DFT results

Pd2Te3(11-20) surface [R-3m, no. 166], thickness t = 8.1 Å; r2SCAN+rVV10; density of states within about 0.2 eV of the Fermi level: 0.465 states/eV per atom
Rh2O3(II)-type Fe2O3, phosphorus-on-oxygen substitution (site 1 of 2), substitution level 1/24; DFT (r2SCAN) (remark: doubtful: the run may have ended in a false, metastable or unconverged electronic or spin state); lattice constant a: 7.293 Å; lattice constant b: 5.096 Å; lattice constant c: 5.308 Å; mean distance from the doped site to its 4 nearest neighbours: 2.109 Å; change in volume per atom: -1.595 %